When (Nb, N) co-substituted perovskite BaZrO3 (1 Nb on Zr sites and 1 N on O sites per 8 formula units) (most stable configuration found, fully relaxed, P4 symmetry, pseudocubic a ≤ b ≤ c) is calculated with PBEsol on r2SCAN+rVV10 geometries (remark: not checked against measurements), the average Born effective charge of Nb along the a axis is 6.49 e, the site-averaged b-axis Born effective charge of niobium is 6.49 e, the Born effective charge along c averaged over all Nb ions is 6.55 e, the average Born effective charge of O along the a axis is -3.04 e, the site-averaged b-axis Born effective charge of oxygen is -3.04 e and the Born effective charge along c averaged over all O ions is -2.88 e.